Computed values

According to HSE06, AgAs3 in R-3m has an E_form of 0.22 eV per atom.